Simulation summary

* BiCuS2 (R-3m): HSE06 computed smallest direct gap 2.46 eV, computed E<sub>g</sub>^SOC 1.04 eV, computed smallest direct gap including spin–orbit coupling (SOC) 1.84 eV [experiment: BiCuS2 (Pnma): band gap = 1.65 eV (approximate value), band gap = 1.65 eV]
* 2H-BaNiO3: GW (G0W0 from r²SCAN) computed smallest direct gap 2.97 eV, quasiparticle weight at the valence band maximum 0.69, CBM quasiparticle weight Z 0.70, computed E<sub>g</sub>^SOC 2.87 eV, computed smallest direct gap including spin–orbit coupling (SOC) 2.94 eV
* Ta<sub>2</sub>Pd<sub>3</sub>S<sub>8</sub> (#55): HSE06 computed smallest direct gap 1.64 eV, computed E<sub>g</sub>^SOC 1.54 eV, computed smallest direct gap including spin–orbit coupling (SOC) 1.63 eV
* Cs<sub>3</sub>As<sub>2</sub>F<sub>9</sub> (#164): HSE06 computed smallest direct gap 4.89 eV, computed E<sub>g</sub>^SOC 4.71 eV
* Na<sub>3</sub>HgAs (#11): HSE06 computed smallest direct gap 0.55 eV, computed E<sub>g</sub>^SOC 0.36 eV, computed smallest direct gap including spin–orbit coupling (SOC) 0.52 eV
* Eu<sub>3</sub>WO<sub>6</sub>(BO<sub>3</sub>) (#173): HSE06 computed smallest direct gap 3.25 eV
* C8H18ClLiN2O4 (Fdd2): HSE06 computed smallest direct gap 6.18 eV, computed E<sub>g</sub>^SOC 6.15 eV
* C<sub>4</sub>H<sub>6</sub>Cl<sub>2</sub>N<sub>2</sub>OV (#2): HSE06 computed smallest direct gap 4.12 eV
* FrCa<sub>2</sub>Ta<sub>3</sub>O<sub>10</sub> (#123): HSE06 computed smallest direct gap 4.11 eV, computed E<sub>g</sub>^SOC 3.62 eV, computed smallest direct gap including spin–orbit coupling (SOC) 4.03 eV
* Ba<sub>2</sub>Mg<sub>2</sub>Sb<sub>2</sub>O (#194): r²SCAN+rVV10 computed smallest direct gap 1.68 eV, computed E<sub>g</sub>^SOC 0.98 eV
* CsUBr<sub>6</sub> (#166): HSE06 computed smallest direct gap 2.77 eV
* C<sub>9</sub>H<sub>10</sub>Br<sub>3</sub>NO (#2): HSE06 computed smallest direct gap 4.65 eV, computed E<sub>g</sub>^SOC 4.58 eV
* K<sub>4</sub>Ce<sub>3</sub>S<sub>8</sub> (#166): HSE06 computed smallest direct gap 2.19 eV, computed E<sub>g</sub>^SOC 2.00 eV, computed smallest direct gap including spin–orbit coupling (SOC) 2.09 eV
* KHg<sub>2</sub>CoO<sub>4</sub> (#23): HSE06 computed smallest direct gap 2.45 eV, computed E<sub>g</sub>^SOC 2.22 eV
* KAg<sub>2</sub>InCl<sub>6</sub> (#146): HSE06 computed smallest direct gap 3.23 eV, computed E<sub>g</sub>^SOC 3.20 eV
* PbNpIrO6 (P-31c): r2SCAN computed smallest direct gap 0.42 eV
* Na3Mg2UTe6 (C2/m): HSE06 computed smallest direct gap 1.32 eV
* Ba2YbIrO6 (Fm-3m): HSE06 computed smallest direct gap 1.21 eV
* NaLi<sub>2</sub>TiBr<sub>6</sub> (#1): HSE06 computed smallest direct gap 2.57 eV
* CsMnSn<sub>3</sub>O<sub>8</sub> (#1): HSE06 computed smallest direct gap 2.68 eV, computed E<sub>g</sub>^SOC 2.60 eV
* Cs<sub>2</sub>PS<sub>5</sub> (#2): HSE06 computed smallest direct gap 3.26 eV, computed E<sub>g</sub>^SOC 3.24 eV
* C12H10Cl2CsN2O4 (P-1): HSE06 computed smallest direct gap 0.77 eV, computed E<sub>g</sub>^SOC 0.77 eV
* V<sub>2</sub>O<sub>3</sub>F (#38): HSE06 computed smallest direct gap 2.09 eV
* La5YP6 (C2/m): HSE06 computed smallest direct gap 0.50 eV, computed E<sub>g</sub>^SOC 0.00 eV
* Ba<sub>2</sub>AcPaAs<sub>4</sub> (#10): HSE06 computed smallest direct gap 0.66 eV, computed E<sub>g</sub>^SOC 0.46 eV, computed smallest direct gap including spin–orbit coupling (SOC) 0.52 eV
* tetragonal KH<sub>2</sub>AsO<sub>4</sub>: HSE06 computed smallest direct gap 6.39 eV, computed E<sub>g</sub>^SOC 6.35 eV
* CaLa<sub>2</sub>PtO<sub>6</sub> (#14): HSE06 computed smallest direct gap 4.07 eV, computed E<sub>g</sub>^SOC 3.98 eV, computed smallest direct gap including spin–orbit coupling (SOC) 3.98 eV
* Na<sub>2</sub>CaP<sub>2</sub>O<sub>7</sub> (#2): r2SCAN computed smallest direct gap 5.86 eV
* Tl<sub>5</sub>PaTe<sub>5</sub> (#12): r²SCAN+rVV10 computed smallest direct gap 0.89 eV, computed E<sub>g</sub>^SOC 0.67 eV
* ZnNiVO(PO4)2 (Pnma): HSE06 computed smallest direct gap 3.63 eV
* Na<sub>2</sub>MnUSe<sub>4</sub> (#10): r2SCAN computed smallest direct gap 0.63 eV
* Tl<sub>2</sub>TmYSe<sub>4</sub> (#10): HSE06 (remark: 4f levels left out) computed smallest direct gap 1.86 eV, computed E<sub>g</sub>^SOC 1.49 eV, computed smallest direct gap including spin–orbit coupling (SOC) 1.81 eV